{"compound": "AgCuHgGeS4", "space_group": "I-4", "system": "holes", "method": "HSE06 with spin–orbit coupling", "maximum power factor divided by relaxation time at 300 K [×10¹⁰ W/(m K² s)]": 17, "maximum power factor divided by relaxation time at 600 K [×10¹⁰ W/(m K² s)]": 47, "maximum power factor divided by relaxation time at 900 K [×10¹⁰ W/(m K² s)]": 75}
{"compound": "Ag2PdP2O7", "space_group": "C2/c", "system": "electrons", "method": "HSE06 with spin–orbit coupling", "maximum power factor divided by relaxation time at 300 K [×10¹⁰ W/(m K² s)]": 9.5, "maximum power factor divided by relaxation time at 600 K [×10¹⁰ W/(m K² s)]": 16, "maximum power factor divided by relaxation time at 900 K [×10¹⁰ W/(m K² s)]": 17}
{"compound": "As2SeS2", "space_group": "R-3m", "system": "electrons", "method": "HSE06 with spin–orbit coupling", "maximum power factor divided by relaxation time at 300 K [×10¹⁰ W/(m K² s)]": 17, "maximum power factor divided by relaxation time at 600 K [×10¹⁰ W/(m K² s)]": 59, "maximum power factor divided by relaxation time at 900 K [×10¹⁰ W/(m K² s)]": 100}
{"compound": "ZrAl8C7", "space_group": "R-3m", "method": "HSE06 with spin–orbit coupling", "relaxation-time-normalized electrical conductivity of the undoped crystal parallel to the a axis at 300 K [×10¹⁸ per Ω m s]": 0.026, "relaxation-time-normalized electrical conductivity of the undoped crystal parallel to the a axis at 600 K [×10¹⁸ per Ω m s]": 1.2, "relaxation-time-normalized electrical conductivity of the undoped crystal parallel to the a axis at 900 K [×10¹⁸ per Ω m s]": 5.1}
{"compound": "Y2MoO6", "space_group": "C2/c", "system": "holes", "method": "r²SCAN with spin–orbit coupling", "absolute Seebeck coefficient S(T = 900 K) at doping level N = 1e+18 cm⁻³ [μV K⁻¹]": 708, "absolute Seebeck coefficient S(T = 900 K) at doping level N = 1e+19 cm⁻³ [μV K⁻¹]": 510, "absolute Seebeck coefficient S(T = 900 K) at doping level N = 1e+20 cm⁻³ [μV K⁻¹]": 310, "absolute Seebeck coefficient S(T = 900 K) at doping level N = 1e+21 cm⁻³ [μV K⁻¹]": 104}
{"compound": "BaSrMgAsP", "space_group": "Cmc21", "system": "holes", "method": "r²SCAN with spin–orbit coupling", "(PF/τ)_max (300 K, abs(S) ≥ 100 μV/K) [×10¹⁰ W/(m K² s)]": 6.9}
{"compound": "NiAs-type CoSb", "space_group": "P63/mmc", "method": "DFT-r2SCAN", "remark": "without LO-TO splitting", "highest phonon wavenumber at q = 0 (without LO–TO splitting) [cm^-1]": 271}
{"compound": "CdBeSe2", "space_group": "Pmc21", "method": "DFT-r2SCAN", "rms vibrational amplitude of Se in the a direction at 298 K [Å]": 0.101, "RMS atomic displacement (Se, b axis, 298 K) [Å]": 0.098, "r.m.s. amplitude of thermal vibration of Se along the c-axis at T = 298 K [Å]": 0.094}